Simulation summary

According to DFT (PBEsol), TiGa2F8 (titanium gallium fluoride) (No. 12) has a bulk modulus K of 52 GPa.
At the HSE06 hybrid DFT level, BaAu3Ge (barium gold germanide) (No. 129) shows a bulk modulus K of 70 GPa.
At the PET-OMAD-S (machine-learned potential) level, the Rh-Zn-Ga compound RhZn2Ga (No. 11) shows a bulk modulus K of 133 GPa.
According to DFT (PBEsol), the V-Ir-Au compound V6IrAu (No. 200) has a bulk modulus K of 234 GPa.
According to MACE-MPA-0 (machine-learned potential), TaMo3CN (No. 44) has a bulk modulus K of 231 GPa.
At the DFT (PBEsol) level, Ag3MnF7 (silver manganese fluoride) (No. 8) shows a bulk modulus K of 43 GPa.
At the PET-OMAD-S (machine-learned potential) level, V3MoGe8 (vanadium molybdenum germanide) (No. 71) shows a bulk modulus K of 146 GPa.
According to DFT (PBEsol), ordered Ti4Al1.5Ga1.5 (No. 12) has a bulk modulus K of 127 GPa.